At the DFT (r2SCAN) level, the Cu Σ19(331) GB with C_i at site 1 shows a per-defect segregation energy of -0.6 eV and a GB excess volume of 0.424 Å.
At the hybrid DFT (HSE06) level, B hopping along Si⁰-Si³⁺-S(for O) at a Si(110)/SiO2 interface, model F (entry 1: Si-Si 2.39 Å, Si-O-Si 120°) at -3.0% strain with charge +1 (remark: the structure didn't stay intact) shows an E_final − E_initial for the jump of -0.160 eV.
At the CCSD(T) at the basis limit level, the AlH insertion step at the H3CH2Si–SH bond shows a dissociation energy of the complex back to reactants of 30.10 kJ mol⁻¹, an insertion activation energy ΔE‡ of 40.70 kJ mol⁻¹ and a ΔEr of -169.37 kJ mol⁻¹.
According to the mean of r²SCAN and BEEF-vdW, O on Ti(0001) under +1% strain has an O adatom adsorption energy (1/4 ML) of -6.10 eV, a ΔE_ads(O, 1/4 → 1/2 ML) of -5.80 eV, a differential O adsorption energy from 1/2 to 1 ML of -5.03 eV, a Φ(1/4 ML) − Φ(clean) of -0.19 eV, a perpendicular O vibrational frequency at 1/4 ML of 459 1/cm and a ΔE for exchanging the top two layers in the presence of oxygen of 0.00 eV/atom.
At the DFT (r2SCAN) level, P for Ge in plane 2 (site 1, with 2 Ge and 2 Si as neighbours) at a contact of amorphous Ti0.50(Si,Ge)0.50 on Si0.5Ge0.5, sample 2 shows a volume expansion caused by the dopant of -1.24 Å^3, an energy retained once the dopant has been removed of 0.00013 eV and a magnitude of the irreversible volume change left after dopant removal of 0.038 Å^3.
At the HSE06+SOC level, Ga in place of Ge in the film of an a-Ti0.50(Si,Ge)0.50-on-Si0.5Ge0.5 contact (site 17 of wide sample 3, coordination 5 Ti + 1 Ge + 3 Si) shows an energy of segregation from the bulk of -0.56 eV and a change in electron Schottky barrier height of -0.001 eV.
At the r²SCAN (our DFT code, on a learned potential's structure, mesh ang: 32) level, a Σ = 3 (111) boundary in molybdenum with carbon occupying interstice 3 (2-fold cell) shows a per-defect segregation energy of -1.00 eV and an EGB of 1.62 J m-2.
At the HSE06+SOC level, P for Ge in plane 3 (site 2, with 3 Ge and 1 Si as neighbours) at a contact of amorphous Ni0.50(Si,Ge)0.50 on Si0.5Ge0.5, sample 3 shows an energy of segregation from the bulk of -1.00 eV and a change in electron Schottky barrier height of -0.451 eV.
According to kinetic Monte Carlo on r²SCAN (VASP), oxygen on Ru(0001), after 100 L of O2 at 300 K has a coverage of adsorbed oxygen of 0.64 ML.
At the hybrid DFT (HSE06) level, Ge hopping along Si²⁺-O-Si⁴⁺ at a Si(110)/SiO2 interface, model D (across 26: Si-O-Si 156°) shows a formation energy with respect to the atom in crystalline silicon of 3.33 eV.
At the the mean of r²SCAN and BEEF-vdW level, oxygen on a monolayer of Rh on Pt(111), after 30 L of O2 at 200 K shows a ΔE_ads for the last O atoms to adsorb of -1.60 eV and an average O adsorption energy of -2.03 eV.
According to a tunnelling model on HSE06+SOC, B substituting for Si in plane 4 (site 1, 4 Si neighbors) at the a-Ti0.50Si0.50/Si interface, sample 1 has a log₁₀(ρc in Ω·cm²) of -9.03.
According to r²SCAN (VASP), O/Mo(110) after exposure to 1000 L of O2 at 250 K has a ΔE_ads for the last O atoms to adsorb of -3.38 eV and an average O adsorption energy of -3.95 eV.
At the hybrid DFT (HSE06) level, silicon diffusion via Si¹⁺-O-Si³⁺ at the +3.2% strained SiO2/Si(110) interface (model C, across 29, Si-O-Si bond angle 144°) shows a formation energy with respect to the atom in crystalline silicon of 2.29 eV, an E_final − E_initial for the jump of 0.870 eV and a migration barrier Em of 2.24 eV.
At the the mean of r²SCAN and BEEF-vdW level, adsorbed oxygen on a single-layer Pd skin on Pt(111) (slab strained by +2.2%) shows a differential O adsorption energy from 1/2 to 1 ML of 0.31 eV and a ΔE for exchanging the top two layers in the presence of oxygen of 0.022 eV/atom.
According to a tunnelling model on HSE06+SOC, P substituting for Ge in plane 2 (site 1, 4 Ge neighbors) at the a-Ni0.50Ge0.50/Ge interface, sample 3 has a log₁₀(ρc in Ω·cm²) of -9.36.
At the LDA (SIESTA, unrelaxed, basis: double-ζ polarised, mesh ang: 28, transmission mesh ang: 130) level, a Σ5 (100) twist grain boundary in Cu (structure 2) shows a resistance-area product of 0.188 fΩ m².
At the r²SCAN (CP2K, on a learned potential's structure, mesh ang: 28, transmission mesh ang: 130) level, the Ru (10-12) grain boundary with O at interstitial site 2 shows a resistance-area product of 0.73 fΩ m².
According to r²SCAN (VASP, on a learned potential's structure, cutoff ev: 450, mesh ang: 32, semicore: True), the Mo Σ9(114) GB with interstitial O at site 2 has a per-defect segregation energy of -1.81 eV and an EGB of 0.75 J m-2.
According to hybrid DFT (HSE06), the B jump along Si(0)-Si(2+)-O in model A of the SiO2/Si(110) interface (entry 2, Si-Si distance 2.34 Å, Si-O-Si angle 128°) with a net charge of +1 (remark: the structure didn't stay intact) has an E_final − E_initial for the jump of -1.24 eV.
At the HSE06+SOC level, As for Si in plane 2 (site 1, with 1 Ti and 4 Si as neighbours) at a contact of amorphous Ti0.50Si0.50 on Si, sample 7 shows an energy of segregation from the bulk of -0.35 eV and a change in electron Schottky barrier height of -0.226 eV.
According to hybrid DFT (HSE06), O hopping along O-Si⁴⁺-O at a Si(001)/SiO2 interface, model B (around 12: Si-O-Si 138° and 133°) has a migration barrier Em of 1.17 eV.
According to r²SCAN (VASP, cutoff ev: 650, free layers: 2, k points: 12, layers: 4), O on Zr(0001) under +2% strain has an O adatom adsorption energy (1/4 ML) of -6.38 eV and a perpendicular O vibrational frequency at 1/4 ML of 427 1/cm.
According to r²SCAN (VASP, relaxed, k points: 4, spin orbit: False), In for Si in plane 5 (site 3, with 4 Si as neighbours) at a contact of amorphous Ti0.50Si0.50 on Si, sample 8 has an energy of segregation from the bulk of -0.25 eV, a change in electron Schottky barrier height of 0.461 eV and a volume expansion caused by the dopant of 8.11 Å^3.